DFT results

Al-for-Hf substitution in a monoclinic HfO2(010) stack with TiN(001) electrodes on both sides and 7.5 extra O per nm², within the monoclinic HfO2 layer, d = 3.4 Å from the electrode's outermost plane, interface 1, 7 O neighbours, 9.4×10¹³ cm^-2 by r2SCAN (remark: one site in one model; the defect moves or rebonds away from this site) => number of electrons the electrode gains from the defect, from Bader analysis -0.32, nearest-neighbour distance of the Al atom (Al–O) 1.82 Å, net Bader charge of the Al atom 2.59 e
La-for-Hf substitution in the W(110)/a-HfO2/W(110) stack (excess O: 6.2 nm⁻²), 2.7 Å from the outermost electrode plane at interface 1, site bonded to 7 O, 8.8×10¹³ cm⁻² by PBEsol (remark: one site in one model) => number of electrons the electrode gains from the defect, from Bader analysis -0.09, net Bader charge of the La atom 2.00 e
nitrogen incorporated in place of oxygen in an orthorhombic Hf0.5Zr0.5O2 thin-film stack contacted on both sides by TiN(111), N = 6.3×10¹³ cm⁻², 1.1 Å from the electrode's outermost plane at interface 1, site with 3 Ti and 1 Zr bonds by PBEsol (remark: one site in one model) => number of electrons the electrode gains from the defect, from Bader analysis -0.08, net Bader charge of the N atom -1.58 e
N replacing O in amorphous Al2O3 between molybdenum (110) electrodes, 3-fold Al-coordinated site in a-Al2O3, 9.0 Å from the electrode's outermost plane at interface 1, 8.9×10¹³ cm⁻² by HSE06 (remark: one site in one model; the defect moves or rebonds away from this site) => number of electrons the electrode gains from the defect, from Bader analysis -0.21, nearest-neighbour distance of the N atom (N–Al) 1.84 Å, net Bader charge of the N atom -2.38 e